We ran diffusion Monte Carlo on cohesion (with LDA's fixed nodes) on ScPS₄ (scandium thiophosphate) in P-1, No. 2 and found that its DMC atomization energy per atom is 4.18 eV per atom. We ran diffusion Monte Carlo on cohesion (with LDA's fixed nodes) on B3AsP2 in Imm2 and found that its DMC atomization energy per atom is 5.02 eV per atom. We ran diffusion Monte Carlo on cohesion (with LDA's fixed nodes) on cristobalite-type boron arsenate and found that its DMC atomization energy per atom is 5.30 eV per atom. When BaCI in P-3m1, No. 164 is calculated with diffusion Monte Carlo on cohesion (with LDA's fixed nodes), the DMC atomization energy per atom is 4.67 eV per atom. We ran diffusion Monte Carlo on cohesion (with LDA's fixed nodes) on Rb₃SiTe₃ in C2/m, No. 12 and found that its DMC atomization energy per atom is 3.07 eV per atom. We ran diffusion Monte Carlo on cohesion (with LDA's fixed nodes) on CaMg₂P₂ in P-3m1, No. 164 and found that its DMC atomization energy per atom is 3.44 eV per atom. We ran diffusion Monte Carlo on cohesion (with LDA's fixed nodes) on B24C3O2 in Cm and found that its DMC atomization energy per atom is 6.37 eV per atom. When Ca2Si in Fm-3m is calculated with diffusion Monte Carlo on cohesion (with LDA's fixed nodes), the DMC atomization energy per atom is 3.25 eV per atom. When Sr₃(AsO₄)₂ (strontium arsenate) in R-3m, No. 166 is calculated with diffusion Monte Carlo on cohesion (with LDA's fixed nodes), the DMC atomization energy per atom is 5.14 eV per atom. We ran diffusion Monte Carlo on cohesion (with LDA's fixed nodes) on AlOCl (aluminum oxychloride) in Pmmn, No. 59 and found that its DMC atomization energy per atom is 5.21 eV per atom. When Cd₄AsPI₂ in I-42m, No. 121 is calculated with diffusion Monte Carlo on cohesion (with LDA's fixed nodes), the DMC atomization energy per atom is 2.03 eV per atom. When Y₄Zr₄O₅N₄I₆ in P-4m2, No. 115 is calculated with diffusion Monte Carlo on cohesion (with LDA's fixed nodes), the DMC atomization energy per atom is 6.14 eV per atom.